Relaxed structures from a DFT study of interstitial Ar in Al7BN8 (Cm)

They can include metastable forms and reference structures, such as a clean host or a free molecule. Learned potentials proposed many of the starting structures, and made any amorphous part.

A periodic cell (Al105ArB15N120, charge +3, atomic moments summing to 0.7 μB), relaxed in r2SCAN:
241
Lattice="9.7746 -9.1373 5.2844 -9.7746 -9.1373 -5.2844 4.8652 -9.1373 -10.5552" pbc="T T T"
Al -0.028 -22.782 -13.154
Al 0.057 -19.737 -13.124
N -1.865 -19.515 -13.076
N -1.86 -16.814 -13.066
Al -4.829 -16.691 -13.13
Al 0.05 -16.736 -13.133
Al 0.057 -13.679 -13.129
N 0.777 -21.288 -12.289
B -2.421 -18.175 -12.274
N 0.64 -18.236 -12.255
N -4.245 -15.198 -12.256
N 0.813 -15.211 -12.272
Al -2.412 -15.193 -12.247
N 2.939 -21.318 -10.667
N -1.921 -18.253 -10.654
N 3.005 -15.287 -10.731
N -1.922 -12.194 -10.656
N 3.174 -12.162 -10.595
N 3.09 -24.352 -10.54
Al 0.113 -21.315 -10.526
Al 4.842 -21.321 -10.531
Al -0.029 -18.271 -10.545
N 3.121 -18.284 -10.531
Al 0.062 -15.254 -10.529
Al -4.917 -15.216 -10.547
N -1.784 -15.221 -10.516
Al -0.047 -12.16 -10.536
Al 2.337 -13.693 -10.175
Al 2.469 -16.807 -9.662
N 5.595 -13.743 -9.655
Al 2.498 -10.662 -9.721
N 5.564 -10.633 -9.683
N 5.463 -25.911 -9.622
Al 2.457 -22.87 -9.635
N 5.465 -22.816 -9.617
N 0.59 -19.765 -9.627
Al 2.467 -19.771 -9.643
N 5.469 -19.825 -9.613
N 0.597 -16.769 -9.623
N -4.309 -16.718 -9.627
Al -2.438 -16.712 -9.638
N 5.488 -16.726 -9.609
N -4.29 -13.727 -9.628
Al -2.425 -13.737 -9.625
N 0.61 -13.687 -9.61
N 0.618 -10.691 -9.601
N 7.863 -13.425 -8.005
N 3.265 -10.228 -8.003
Al 0.032 -19.822 -7.857
Al -0.018 -16.777 -7.878
Al 4.952 -16.841 -7.855
Ar 3.294 -14.001 -7.902
Al 5.976 -13.759 -7.85
Al -4.832 -13.689 -7.858
Al -4.826 -10.664 -7.857
Al 5.156 -10.572 -7.904
N 3.01 -22.942 -7.796
Al 4.926 -22.844 -7.842
N 7.915 -22.703 -7.778
N 7.924 -19.963 -7.789
Al 4.933 -19.819 -7.84
Al 9.838 -19.808 -7.843
N 3.008 -19.707 -7.784
N 3.052 -17.023 -7.83
Al 9.837 -16.742 -7.821
N -1.894 -16.628 -7.795
N -1.851 -13.837 -7.784
Al 0.037 -13.756 -7.824
N 2.67 -11.465 -7.787
N -6.741 -10.757 -7.831
Al 0.031 -10.635 -7.835
N -1.855 -10.542 -7.774
N 3.027 -7.362 -7.799
N 7.9 -16.698 -7.697
N 0.624 -21.323 -6.996
Al 2.46 -21.336 -6.967
N 5.699 -21.329 -6.999
B 7.328 -21.345 -6.995
N 10.443 -21.317 -6.952
B 2.448 -18.395 -7.033
N 0.803 -18.281 -7.017
N 5.535 -18.321 -6.965
N 10.57 -18.271 -6.991
N 0.624 -15.278 -6.968
N -4.077 -15.225 -7.014
B -2.47 -15.233 -6.987
N 10.344 -15.179 -7.003
N -4.223 -12.177 -7.015
Al -2.397 -12.187 -6.963
N 5.539 -12.157 -7.007
B -7.301 -12.141 -7.043
N -4.067 -9.138 -6.999
B -2.447 -9.139 -6.962
N 0.673 -9.143 -6.978
N 5.733 -9.061 -6.987
Al 7.37 -18.398 -6.93
N 5.788 -15.378 -6.923
Al 7.433 -11.95 -6.947
Al 2.493 -8.901 -6.926
N 0.661 -12.224 -6.837
Al 2.287 -15.87 -6.685
B 7.255 -15.732 -6.705
B 2.092 -11.97 -6.554
N 12.739 -18.253 -5.455
N -6.742 -12.105 -5.521
N 2.961 -18.265 -5.393
N 7.846 -15.331 -5.36
N -1.958 -15.228 -5.382
N -1.92 -9.136 -5.386
N 2.962 -6.075 -5.391
N 3.121 -21.316 -5.255
Al 0.103 -18.282 -5.252
Al 4.865 -18.297 -5.253
Al 9.764 -15.244 -5.262
Al -4.857 -12.151 -5.302
N 2.88 -12.182 -5.31
Al 4.848 -12.172 -5.296
N -6.629 -9.093 -5.26
Al -4.765 -9.107 -5.251
Al -0.025 -9.129 -5.259
Al 0.118 -6.08 -5.258
Al 4.995 -21.325 -5.247
N 8.01 -18.316 -5.212
Al 9.89 -18.282 -5.23
N 3.099 -15.272 -5.202
Al 4.977 -15.258 -5.199
Al -0.084 -15.235 -5.233
N -1.851 -12.178 -5.204
N 8.004 -12.174 -5.234
N 3.111 -9.125 -5.225
Al 4.997 -9.122 -5.247
Al -0.027 -12.194 -5.096
N 0.599 -19.823 -4.368
Al 2.474 -19.835 -4.369
Al -2.431 -16.79 -4.356
N 0.608 -16.729 -4.352
Al 12.261 -16.712 -4.366
N -4.325 -13.672 -4.366
N 5.449 -13.679 -4.375
Al 7.343 -13.677 -4.369
N 10.343 -13.738 -4.352
N 5.457 -10.688 -4.36
Al -7.207 -10.603 -4.404
Al -7.288 -7.624 -4.357
N -4.276 -7.567 -4.351
Al -2.4 -7.568 -4.378
N 0.603 -7.632 -4.355
N 0.601 -4.535 -4.362
Al 2.48 -4.528 -4.361
N 5.488 -19.782 -4.345
Al 7.357 -19.799 -4.326
Al 7.358 -16.866 -4.273
N 5.476 -16.801 -4.317
N 10.379 -16.736 -4.341
N 0.55 -13.755 -4.307
Al 2.418 -13.78 -4.294
Al -2.46 -13.679 -4.33
N -4.306 -10.658 -4.346
Al -2.434 -10.665 -4.334
Al 7.35 -10.676 -4.339
N 0.568 -10.626 -4.315
Al 2.441 -10.564 -4.274
Al 2.484 -7.614 -4.334
Al 2.486 -16.772 -4.23
Al 9.833 -16.756 -2.562
Al 0.039 -16.75 -2.563
Al 4.935 -13.71 -2.567
Al 9.807 -13.694 -2.572
Al 4.934 -10.645 -2.567
Al 0.069 -7.593 -2.576
Al 4.94 -7.623 -2.564
Al 0.083 -4.57 -2.585
N 7.92 -16.89 -2.475
N -1.88 -16.84 -2.526
Al 4.949 -16.744 -2.533
N 3.04 -16.622 -2.459
N 3.017 -13.833 -2.497
Al 0.026 -13.7 -2.523
N -1.885 -13.56 -2.502
N 7.89 -13.585 -2.534
N -1.87 -10.77 -2.502
N 7.893 -10.78 -2.511
Al 0.039 -10.657 -2.533
N 3.018 -10.525 -2.479
N 3.027 -7.742 -2.501
N -1.855 -7.479 -2.538
N -1.845 -4.68 -2.53
N 3.036 -4.44 -2.526
B -2.415 -6.139 -1.779
Al -2.351 -2.981 -1.791
N 0.832 -3.033 -1.754
N 0.653 -18.26 -1.724
Al 2.49 -18.274 -1.684
Al -2.436 -15.197 -1.702
N 0.805 -15.229 -1.711
B 2.437 -15.22 -1.668
N 5.53 -15.219 -1.704
Al 7.371 -15.221 -1.691
N 10.572 -15.218 -1.733
B 12.218 -15.179 -1.733
B -2.457 -12.167 -1.705
N 0.632 -12.178 -1.694
Al 2.475 -12.182 -1.679
N 5.683 -12.18 -1.733
B 7.31 -12.18 -1.715
Al -2.391 -9.123 -1.697
N 0.809 -9.124 -1.716
B 2.437 -9.126 -1.688
N 5.517 -9.137 -1.698
Al 7.351 -9.139 -1.691
N 0.663 -6.085 -1.718
Al 2.502 -6.093 -1.711
N 2.967 -15.21 -0.1
N 7.846 -12.178 -0.129
N 2.962 -9.133 -0.086
Al 0.006 -18.269 -0.007
Al 0.105 -15.223 0.038
Al 4.869 -15.212 0.016
N 8.015 -15.218 0.026
N 3.124 -12.182 0.037
Al 5 -12.179 0.03
Al 9.746 -12.184 0.005
Al 0.132 -9.141 0.037
Al 4.858 -9.141 0.018
N 8.006 -9.12 0.023
Al 0.051 -6.09 0.007
N 3.154 -6.109 0.019
Al 5.023 -6.099 0.026
Al 0.199 -3.054 0.018
Al 2.627 -4.502 0.715
Al 2.482 -13.665 0.933
N 5.493 -13.719 0.936
Al 7.373 -13.73 0.907
Al 2.486 -10.7 0.928
N 5.491 -10.635 0.932
Al 7.371 -10.618 0.895
Al 2.502 -7.578 0.938
N 5.462 -7.644 0.95
Al 9.853 -10.636 2.695
N 7.934 -10.494 2.724
B 7.347 -9.101 3.56

A periodic cell (Al42ArB6N48, charge -1, atomic moments summing to 0.5 μB), relaxed in r2SCAN with forces of up to 0.46 eV/Å left:
97
Lattice="9.7657 0 0.0055 4.8829 -9.1373 0.0027 -0.0177 0 -10.5579" pbc="T T T"
Al 9.722 -6.106 -10.518
N 12.807 -6.119 -10.472
N 7.817 -5.971 -10.525
Al 9.85 -3.068 -10.483
Al 4.834 -3.048 -10.521
Al 0.015 -0.007 -10.54
Al 5.014 -0.022 -10.524
Al 4.899 -6.056 -10.439
N 7.995 -2.982 -10.435
Al 7.35 -7.629 -9.672
Al 2.487 -1.534 -9.674
N 5.471 -7.626 -9.628
N 10.348 -7.614 -9.604
Al 12.227 -7.613 -9.587
N 10.345 -4.616 -9.588
Al 12.217 -4.628 -9.566
Al 7.299 -4.456 -9.551
N 5.481 -1.55 -9.593
Al 7.359 -1.522 -9.57
N 10.38 -1.509 -9.623
N 5.412 -4.522 -9.532
N 7.902 -7.747 -7.855
N 3.025 -1.462 -7.876
Al 9.816 -7.664 -7.821
Al 4.941 -7.625 -7.839
N 12.789 -7.511 -7.752
Al 4.918 -4.596 -7.769
Al 9.815 -4.575 -7.811
Al 9.816 -1.559 -7.845
Al 4.942 -1.531 -7.818
N 3.008 -4.73 -7.733
N 7.9 -4.438 -7.716
N 7.906 -1.663 -7.74
B 2.44 -0.08 -7.112
Al 7.389 -6.125 -6.954
N 10.574 -6.111 -6.987
B 12.222 -6.105 -6.954
N 5.697 -3.067 -6.961
N 10.418 -3.058 -6.961
N 0.785 -0.028 -7.049
N 5.546 -6.124 -6.949
Al 2.493 -3.05 -6.943
B 7.336 -3.075 -6.929
N 5.527 -0.027 -6.941
Al 7.366 -0.023 -6.917
N 2.947 -0.122 -5.693
N 12.79 -6.102 -5.366
N 7.883 -3.086 -5.343
N 8.021 -6.185 -5.178
Al 4.92 -6.126 -5.222
Al 9.916 -6.127 -5.229
N 3.142 -3.057 -5.214
Al 5.02 -3.079 -5.212
Al 9.782 -3.061 -5.23
Al 0.165 -0.055 -5.249
Al 4.817 -0.052 -5.183
N 8.067 -0.043 -5.216
Al 7.44 -7.863 -4.563
N 10.515 -7.653 -4.421
Al 12.348 -7.663 -4.362
N 5.572 -7.643 -4.308
Al 2.483 -4.559 -4.332
N 5.489 -4.626 -4.29
Al 7.37 -4.626 -4.296
N 10.359 -4.578 -4.316
N 5.55 -1.561 -4.341
N 10.431 -1.571 -4.314
Al 2.59 -1.502 -4.283
Al 7.4 -1.524 -4.306
N 8.466 -8.993 -3.317
Al 10.019 -7.871 -2.688
Al 4.821 -1.476 -2.616
N 12.84 -7.768 -2.484
Al 4.98 -7.608 -2.52
N 2.963 -4.581 -2.484
Al 9.795 -4.631 -2.531
Al 4.858 -4.491 -2.526
Al 9.868 -1.568 -2.542
N 7.97 -1.39 -2.456
N 7.882 -4.532 -2.439
N 2.944 -2.034 -2.42
Ar 7.735 -7.039 -2.269
Al 2.547 -0.363 -1.781
N 10.335 -6.24 -1.732
Al 12.215 -6.182 -1.658
B 2.403 -3.227 -1.676
N 10.533 -3.145 -1.666
N 5.469 -2.967 -1.693
N 5.824 -0.088 -1.669
B 7.398 -0.067 -1.665
N 0.729 -0.015 -1.711
N 5.592 -5.935 -1.601
Al 7.314 -2.959 -1.6
B 7.027 -5.277 -1.218
N 2.957 -3.129 -0.053
N 3.144 -0.01 -0.054
N 7.911 -0.002 -0.058

A periodic cell (Al42ArB6N48, charge -1, atomic moments summing to 0.6 μB), relaxed in r2SCAN with forces of up to 0.14 eV/Å left:
97
Lattice="9.7657 0 0.0055 4.8829 -9.1373 0.0027 -0.0177 0 -10.5579" pbc="T T T"
N 7.97 -9.072 -10.466
Al 9.85 -9.108 -10.5
Al 14.594 -9.132 -10.532
Al 4.983 -6.095 -10.536
Al 5.035 -3.038 -10.521
Al 9.673 -3.01 -10.496
N 3.142 -2.831 -10.485
N 7.799 -3.039 -10.386
Al 12.24 -7.569 -9.679
Al 2.506 -4.515 -9.671
N 10.384 -4.517 -9.662
N 5.464 -7.633 -9.613
Al 7.343 -7.585 -9.596
N 10.363 -7.554 -9.635
N 5.455 -4.582 -9.592
Al 7.319 -4.569 -9.57
N 5.47 -1.488 -9.584
Al 7.321 -1.506 -9.56
N 10.309 -1.496 -9.585
Al 2.418 -1.381 -9.504
Al 9.804 -7.617 -7.867
N 12.778 -7.501 -7.868
Al 9.833 -4.541 -7.862
N 7.892 -7.742 -7.764
Al 4.929 -7.602 -7.836
N 3.013 -4.651 -7.84
Al 4.921 -4.589 -7.825
N 7.912 -4.443 -7.753
Al 4.931 -1.494 -7.823
Al 9.795 -1.532 -7.8
N 7.893 -1.64 -7.732
N 3.011 -1.363 -7.702
N 10.549 -6.091 -7.062
B 12.194 -6.145 -7.075
N 10.404 -9.109 -6.975
Al 12.247 -9.103 -6.959
N 5.511 -6.1 -6.965
Al 7.35 -6.097 -6.956
N 5.681 -3.034 -7.007
B 7.334 -3.031 -6.97
N 10.416 -3.044 -6.954
N 0.801 -0.001 -6.981
Al 2.487 -3.043 -6.934
B 2.435 -0.003 -6.941
N 12.693 -6.173 -5.633
N 7.892 -3.031 -5.376
Al 9.751 -9.118 -5.257
N 8.031 -6.129 -5.262
Al 9.895 -6.125 -5.282
N 2.967 -0.004 -5.345
N 12.901 -9.121 -5.24
Al 4.802 -6.098 -5.22
N 3.107 -3.089 -5.164
Al 4.999 -3.055 -5.249
Al 9.79 -3.058 -5.221
Al 0.127 -0.013 -5.222
Al 12.284 -4.751 -4.51
N 5.58 -4.583 -4.465
Al 7.392 -4.619 -4.426
N 5.464 -1.497 -4.386
Al 7.335 -1.476 -4.39
N 5.483 -7.604 -4.345
Al 7.351 -7.579 -4.335
N 10.393 -7.64 -4.336
Al 12.3 -7.596 -4.316
N 10.387 -4.598 -4.345
N 10.389 -1.556 -4.276
Al 2.513 -1.541 -4.274
N 3.502 -5.634 -3.188
Al 5.113 -4.753 -2.683
Al 4.825 -7.58 -2.596
Al 9.824 -7.638 -2.563
N 7.775 -4.845 -2.574
Al 9.643 -4.674 -2.609
Al 5.124 -1.556 -2.56
Al 9.631 -1.467 -2.554
N 12.72 -7.993 -2.452
N 7.92 -7.476 -2.5
N 7.713 -1.391 -2.545
N 3.218 -1.396 -2.413
Ar 2.283 -3.763 -2.158
Al 12.277 -6.335 -1.782
B 7.308 -6.142 -1.763
N 5.465 -9.12 -1.716
N 5.753 -6.194 -1.679
N 10.428 -6.104 -1.73
N 5.525 -3.169 -1.747
Al 7.558 -3.117 -1.686
N 9.613 -3.077 -1.746
B 7.263 -0.075 -1.744
N 5.662 -0.009 -1.677
Al 7.296 -9.001 -1.638
B 2.762 -2.051 -1.139
N 7.896 -6.068 -0.056
N 7.848 -0.021 -0.065
Al 9.782 -6.051 0.006
N 12.881 -6.037 -0.043

A periodic cell (Al42ArB6N48, charge +3, atomic moments summing to 0.7 μB), relaxed in r2SCAN with forces of up to 0.20 eV/Å left:
97
Lattice="9.7657 0 0.0055 4.8829 -9.1373 0.0027 -0.0177 0 -10.5579" pbc="T T T"
N 8.026 -3.084 -10.541
Al 9.921 -3.098 -10.545
Al 5.031 -0.025 -10.545
Al 7.185 -4.618 -10.159
Al 2.59 -4.558 -9.893
Al 7.371 -7.7 -9.683
Al 12.245 -7.61 -9.653
N 5.432 -4.601 -9.724
N 10.487 -4.644 -9.704
Al 2.478 -1.512 -9.709
N 10.377 -1.54 -9.656
N 5.488 -7.68 -9.643
N 10.377 -7.614 -9.624
N 5.51 -1.581 -9.613
Al 7.394 -1.594 -9.619
N 2.965 -4.433 -8.059
Ar 8.361 -4.906 -8.013
Al 4.821 -4.619 -7.96
Al 4.922 -7.658 -7.89
Al 9.84 -7.69 -7.868
Al 10.871 -4.677 -7.897
Al 9.981 -1.558 -7.858
Al 4.826 -1.433 -7.913
N 7.933 -7.83 -7.831
N 2.972 -1.324 -7.835
N 12.798 -7.54 -7.747
N 8.066 -1.585 -7.735
N 6.501 -3.381 -7.371
N 5.724 -9.126 -7.008
N 5.481 -6.1 -7.041
N 10.505 -3.106 -7.003
N 5.197 -3.041 -6.988
Al 2.612 -2.935 -6.984
N 5.564 -0.052 -6.995
B 2.458 -0.037 -7.036
N 10.693 -6.263 -6.94
Al 7.396 -0.018 -6.938
Al 7.196 -6.563 -6.789
B 7.583 -2.616 -6.76
B 12.162 -6.555 -6.743
N 12.753 -6.182 -5.381
N 7.962 -2.973 -5.369
N 3.002 -0.009 -5.415
Al 4.874 -6.102 -5.274
N 8.012 -6.118 -5.264
Al 9.88 -3.058 -5.276
Al 0.141 -0.009 -5.257
Al 4.896 -0.033 -5.269
Al 9.885 -6.132 -5.228
N 3.08 -3.06 -5.223
N 8.029 -0.005 -5.231
Al 4.909 -3.045 -5.139
N 5.53 -7.592 -4.381
Al 2.476 -4.573 -4.364
N 5.513 -4.601 -4.386
Al 7.388 -4.6 -4.386
N 10.374 -4.586 -4.369
Al 2.489 -1.543 -4.359
N 10.396 -1.543 -4.359
N 10.382 -7.675 -4.345
Al 12.255 -7.707 -4.291
Al 7.406 -7.63 -4.31
N 5.535 -1.518 -4.345
Al 7.41 -1.457 -4.295
Al 4.979 -7.66 -2.595
Al 9.861 -7.638 -2.566
Al 4.985 -4.587 -2.588
Al 9.856 -4.601 -2.585
N 3.069 -4.484 -2.553
N 3.064 -1.656 -2.556
Al 4.976 -1.545 -2.571
Al 9.877 -1.526 -2.578
N 12.833 -7.784 -2.502
N 7.949 -7.521 -2.526
N 7.938 -4.701 -2.547
N 7.965 -1.386 -2.498
B 7.367 -6.176 -1.781
N 5.742 -6.127 -1.766
N 10.609 -3.065 -1.76
B 2.483 -3.029 -1.773
Al 7.43 -3.017 -1.759
N 10.449 -6.118 -1.741
Al 12.283 -6.134 -1.739
N 5.592 -3.068 -1.732
N 0.689 -0.017 -1.72
Al 2.525 -0.031 -1.712
N 5.739 -0.026 -1.73
B 7.362 -0.025 -1.699
N 7.903 -6.18 -0.199
N 3.023 -3.001 -0.248
N 7.876 -0.04 -0.087
Al 4.988 -6.188 -0.041
N 12.919 -6.157 -0.018
Al 9.817 -6.126 -0.024
Al 4.887 -3.027 -0.043
N 3.175 -0.03 0.002
Al 9.77 -0.044 -0.011

A periodic cell (Al42ArB6N48, charge +4, net moment 2 μB), relaxed in HSE06 with forces of up to 0.39 eV/Å left:
97
Lattice="9.7657 0 0.0055 4.8829 -9.1373 0.0027 -0.0177 0 -10.5579" pbc="T T T"
Al 4.951 -6.175 -10.544
Al 9.909 -3.095 -10.544
N 3.12 -0.024 -10.54
Al 4.976 -0.007 -10.534
Al 7.169 -4.608 -10.222
Al 2.558 -4.544 -9.86
Al 7.309 -1.512 -9.888
Al 7.332 -7.706 -9.653
Al 12.211 -7.582 -9.656
N 10.444 -4.639 -9.665
Al 2.505 -1.526 -9.708
N 10.403 -1.532 -9.688
N 5.448 -7.688 -9.615
N 10.35 -7.615 -9.607
N 5.451 -4.578 -9.647
N 5.479 -1.577 -9.61
N 8.116 -1.24 -8.056
N 2.974 -4.362 -8.015
Al 9.803 -7.698 -7.858
Al 4.885 -7.636 -7.868
Ar 8.151 -4.862 -7.946
Al 10.809 -4.659 -7.87
Al 4.833 -4.597 -7.879
Al 4.885 -1.53 -7.857
Al 10.127 -1.495 -7.901
N 7.912 -7.857 -7.803
N 2.984 -1.347 -7.799
N 12.759 -7.462 -7.733
N 7.715 -2.361 -7.617
N 5.721 -9.101 -6.987
N 5.453 -6.102 -6.994
N 10.409 -3.072 -7
N 5.526 -0.069 -6.979
B 2.472 -0.043 -7.004
Al 12.201 -9.019 -6.911
N 10.638 -6.25 -6.922
Al 2.532 -2.913 -6.929
N 5.551 -3.1 -6.849
Al 7.137 -6.655 -6.716
B 12.11 -6.511 -6.727
B 6.94 -2.94 -6.485
N 12.692 -6.196 -5.369
N 2.951 -0.04 -5.402
N 7.735 -3.118 -5.283
Al 9.722 -3.095 -5.285
N 7.983 -0.062 -5.252
N 7.953 -6.165 -5.213
Al 9.826 -6.156 -5.203
Al 4.811 -6.139 -5.237
N 3.039 -3.09 -5.206
Al 4.84 -0.059 -5.247
Al 0.104 -0.042 -5.245
Al 4.859 -3.104 -5.083
N 5.48 -7.63 -4.363
N 10.297 -4.594 -4.366
N 10.314 -1.598 -4.369
Al 7.358 -7.677 -4.269
N 10.338 -7.701 -4.334
Al 12.209 -7.733 -4.29
N 5.42 -4.668 -4.31
Al 7.284 -4.712 -4.272
Al 12.171 -4.586 -4.335
Al 2.425 -1.583 -4.339
N 5.455 -1.54 -4.318
Al 7.318 -1.482 -4.276
Al 4.937 -7.664 -2.575
Al 9.818 -4.617 -2.566
Al 9.831 -1.541 -2.575
N 12.787 -7.78 -2.512
Al 9.821 -7.647 -2.548
N 7.906 -7.531 -2.493
N 7.895 -4.753 -2.485
Al 4.911 -4.609 -2.531
N 3.002 -4.474 -2.529
N 3.01 -1.677 -2.538
Al 4.922 -1.556 -2.543
N 7.916 -1.381 -2.506
N 10.573 -3.078 -1.751
B 2.44 -3.045 -1.771
Al 7.398 -3.032 -1.795
B 12.211 -9.12 -1.721
B 7.334 -6.202 -1.743
N 5.705 -6.141 -1.715
N 10.411 -6.129 -1.716
Al 12.241 -6.13 -1.721
N 5.561 -3.084 -1.709
N 0.654 -0.029 -1.73
Al 2.484 -0.046 -1.696
N 5.701 -0.031 -1.715
N 12.741 -9.105 -0.172
N 7.872 -6.198 -0.175
N 3.001 -3.014 -0.244
Al 9.783 -6.125 0.002
N 12.897 -6.13 0.003
N 8.026 -3.061 -0.019
Al 4.859 -3.043 -0.022
Al 9.761 -0.032 -0.024

A periodic cell (Al42ArB6N48, charge +3, net moment 1 μB), relaxed in HSE06 with forces of up to 0.18 eV/Å left:
97
Lattice="9.7657 0 0.0055 4.8829 -9.1373 0.0027 -0.0177 0 -10.5579" pbc="T T T"
Al 4.96 -6.176 -10.54
N 12.884 -6.141 -10.548
Al 9.919 -3.094 -10.546
N 3.13 -0.022 -10.541
Al 4.996 -0.02 -10.531
Al 7.192 -4.593 -10.173
Al 2.565 -4.55 -9.857
Al 7.335 -7.709 -9.654
Al 12.223 -7.611 -9.65
N 10.451 -4.644 -9.668
Al 7.354 -1.57 -9.731
Al 2.519 -1.526 -9.694
N 10.429 -1.542 -9.688
N 5.446 -7.696 -9.616
N 10.358 -7.618 -9.608
N 5.457 -4.582 -9.641
N 5.469 -1.576 -9.616
N 2.97 -4.358 -8.016
N 8.149 -1.183 -8.009
Al 9.817 -7.708 -7.855
Al 4.884 -7.645 -7.865
Ar 8.172 -4.862 -7.92
Al 10.816 -4.66 -7.871
Al 4.83 -4.589 -7.871
Al 4.906 -1.539 -7.851
Al 10.038 -1.499 -7.909
N 7.921 -7.855 -7.809
N 7.493 -2.375 -7.81
N 3.005 -1.338 -7.795
N 12.761 -7.458 -7.719
N 5.731 -9.11 -6.991
N 5.454 -6.108 -6.995
N 10.413 -3.071 -7.012
N 5.544 -0.069 -6.971
B 2.47 -0.049 -7.01
Al 12.241 -9.058 -6.906
N 10.639 -6.249 -6.919
Al 2.531 -2.897 -6.936
N 5.503 -3.113 -6.841
Al 7.14 -6.655 -6.724
B 12.112 -6.521 -6.722
B 6.934 -2.883 -6.568
N 12.691 -6.191 -5.361
N 2.955 -0.032 -5.396
N 7.738 -3.089 -5.34
Al 9.711 -3.082 -5.307
N 7.951 -6.161 -5.218
Al 9.825 -6.151 -5.205
Al 4.813 -6.136 -5.237
N 3.03 -3.085 -5.204
Al 4.847 -0.056 -5.25
Al 0.102 -0.039 -5.248
N 7.985 -0.039 -5.22
Al 4.855 -3.1 -5.091
N 5.482 -7.628 -4.359
N 10.289 -4.583 -4.372
N 10.315 -1.595 -4.371
Al 7.359 -7.669 -4.267
N 10.333 -7.693 -4.329
Al 12.206 -7.727 -4.275
N 5.423 -4.662 -4.313
Al 7.29 -4.68 -4.306
Al 12.165 -4.581 -4.337
Al 2.424 -1.577 -4.339
N 5.454 -1.539 -4.317
Al 7.322 -1.486 -4.292
Al 4.934 -7.667 -2.57
Al 9.811 -4.614 -2.57
Al 9.827 -1.542 -2.577
N 12.788 -7.778 -2.496
Al 9.819 -7.646 -2.544
N 7.904 -7.528 -2.489
N 7.89 -4.745 -2.504
Al 4.918 -4.609 -2.534
N 3.005 -4.479 -2.53
N 3.011 -1.675 -2.537
Al 4.925 -1.556 -2.543
N 7.915 -1.389 -2.515
N 10.581 -3.079 -1.757
B 2.444 -3.046 -1.768
Al 7.396 -3.026 -1.782
B 7.33 -6.19 -1.746
N 5.704 -6.142 -1.716
N 10.409 -6.125 -1.716
Al 12.243 -6.132 -1.713
N 5.558 -3.085 -1.712
N 0.651 -0.032 -1.724
Al 2.482 -0.047 -1.689
N 5.698 -0.031 -1.72
B 7.328 -0.004 -1.702
N 7.87 -6.188 -0.17
N 3.008 -3.021 -0.245
N 7.842 -0.014 -0.165
Al 9.785 -6.128 0.006
N 8.048 -3.068 -0.038
Al 4.871 -3.039 -0.018
Al 9.745 -0.056 -0.013

A periodic cell (Al42ArB6N48, charge +2), relaxed in HSE06 with forces of up to 0.16 eV/Å left:
97
Lattice="9.7657 0 0.0055 4.8829 -9.1373 0.0027 -0.0177 0 -10.5579" pbc="T T T"
N 3.123 -0.007 -10.551
Al 4.954 -6.183 -10.536
Al 9.766 -6.126 -10.549
Al 9.921 -3.082 -10.532
Al 4.985 -0.009 -10.549
Al 7.189 -4.595 -10.154
Al 2.561 -4.553 -9.858
Al 7.326 -7.707 -9.653
N 10.445 -4.643 -9.666
N 5.428 -1.563 -9.679
Al 7.325 -1.556 -9.664
Al 2.57 -1.521 -9.671
N 10.479 -1.544 -9.691
N 5.436 -7.705 -9.615
N 10.363 -7.615 -9.618
Al 12.229 -7.623 -9.644
N 5.451 -4.588 -9.641
N 8.247 -1.134 -8.053
N 2.965 -4.368 -8.025
Al 4.876 -7.683 -7.858
Al 9.815 -7.698 -7.865
Ar 8.145 -4.749 -7.895
Al 10.826 -4.652 -7.866
Al 4.818 -4.618 -7.86
Al 10.041 -1.516 -7.911
N 7.927 -7.836 -7.824
Al 5.095 -1.589 -7.841
N 3.073 -1.332 -7.791
N 12.755 -7.451 -7.714
N 7.204 -2.109 -7.715
N 5.77 -9.126 -6.994
N 5.448 -6.142 -6.998
N 10.442 -3.074 -7.002
B 2.498 -0.062 -7.024
N 5.535 -0.022 -6.97
Al 12.244 -9.113 -6.949
N 10.634 -6.238 -6.922
Al 2.574 -2.887 -6.947
N 5.457 -3.209 -6.809
Al 7.142 -6.652 -6.737
B 12.107 -6.53 -6.726
B 6.911 -2.848 -6.569
N 12.689 -6.194 -5.36
N 2.967 -0.034 -5.383
N 7.748 -3.093 -5.331
Al 9.709 -3.083 -5.313
Al 4.853 -0.058 -5.263
Al 0.109 -0.05 -5.264
N 7.947 -6.162 -5.223
Al 9.823 -6.154 -5.212
Al 4.814 -6.145 -5.239
N 3.022 -3.092 -5.195
N 7.99 -0.05 -5.241
Al 4.848 -3.121 -5.085
N 5.48 -7.639 -4.359
N 10.284 -4.589 -4.369
N 10.318 -1.598 -4.367
Al 7.358 -7.673 -4.273
N 10.335 -7.692 -4.331
Al 12.209 -7.741 -4.294
N 5.424 -4.681 -4.3
Al 7.294 -4.671 -4.311
Al 12.159 -4.587 -4.34
Al 2.427 -1.578 -4.342
N 5.457 -1.548 -4.327
Al 7.331 -1.5 -4.308
Al 4.931 -7.674 -2.572
Al 9.817 -7.646 -2.553
Al 9.807 -4.614 -2.568
Al 4.929 -1.558 -2.552
Al 9.823 -1.544 -2.579
N 12.787 -7.78 -2.509
N 7.9 -7.526 -2.492
N 7.887 -4.744 -2.494
Al 4.916 -4.619 -2.533
N 3.001 -4.485 -2.53
N 3.011 -1.678 -2.536
N 7.911 -1.393 -2.517
N 10.572 -3.081 -1.753
B 2.443 -3.05 -1.762
Al 7.395 -3.02 -1.758
B 7.328 -6.185 -1.745
N 5.701 -6.15 -1.712
N 10.405 -6.127 -1.716
Al 12.24 -6.14 -1.717
N 5.557 -3.093 -1.723
N 0.645 -0.037 -1.723
Al 2.476 -0.05 -1.69
N 5.696 -0.028 -1.735
B 7.328 -0.012 -1.701
N 3.009 -3.031 -0.251
N 7.868 -6.184 -0.166
N 7.837 -0.021 -0.173
N 12.897 -6.147 0.006
N 8.036 -3.058 0.005
Al 4.868 -3.044 -0.03
Al 9.743 -0.076 -0.004
